{"formula": "IrAl5", "sg": "Pmmm", "case": "+2.4% (010) biaxial strain", "xc": "optB88-vdW", "computed band gap [eV]": 0.00}
{"formula": "SnPtS2Se2", "sg": "P3m1", "xc": "HISS", "computed band gap [eV]": 1.36}
{"formula": "CrFe2ScN", "sg": "P4/mmm", "xc": "DFT-PBEsol", "remark": "doubtful: the cell isn't fully relaxed", "computed band gap [eV]": 0.00}
{"formula": "RbBa2TaO5", "sg": "Immm", "case": "-0.8% (010) biaxial strain", "xc": "DFT-HSE06", "computed band gap [eV]": 4.84}
{"formula": "Ta2NbSn3Se6", "sg": "P-62m", "xc": "HSE12s", "computed band gap [eV]": 0.00}
{"formula": "Ba2ZnAgN", "sg": "P4/mmm", "xc": "SOGGA", "computed band gap [eV]": 0.00}
{"formula": "pyrite PdSe2", "case": "+2.25% (001) biaxial strain", "xc": "optB86b-vdW", "computed band gap [eV]": 0.00, "experiment": "unstrained PdSe2 (distorted pyrite-type orthorhombic, Pbca): band gap 0.4 eV"}
{"formula": "Tl2SiSe3", "sg": "P-1", "case": "-1.6% (001) biaxial strain", "xc": "Hartree-Fock", "computed band gap [eV]": 7.38, "experiment": "unstrained Tl2SiSe3 (phase not stated): band gap 2.1 eV"}
{"formula": "RbNaSn2Cl6", "sg": "R3", "xc": "DFT-HSE06", "computed band gap [eV]": 4.03}
{"formula": "PtGe", "sg": "R-3m", "xc": "DFT-r2SCAN", "computed band gap [eV]": 0.00, "experiment": "PtGe (B31, Pnma): band gap 0 eV (a metal, no gap)"}
{"formula": "CdZn3S3Te", "sg": "Cm", "case": "+1.5% axial strain in the [100] direction", "xc": "DFT-PBEsol", "computed band gap [eV]": 0.17}
{"formula": "ordered Hg0.25Mg0.75S", "sg": "R3m", "xc": "DFT-HSE06", "computed band gap [eV]": 2.24}